Simulation summary

crystal  symmetry  system  method  surface energy [J/m2]
WV2  P-3m1, trigonal  (10-10)-oriented surface, 14.7 Å film  PBEsol  3.21
TiCoNiZn  I-4m2  (100) surface, 3.8 Å film  r2SCAN  2.24
Al2Ga2PSb3  Cm, monoclinic  (010)-oriented surface, 8.4 Å film  PET-MAD-S 1.6 (machine-learned potential)  0.62
Y2CuAl3  Cm  (010) surface, 6.6 Å film  r2SCAN  1.40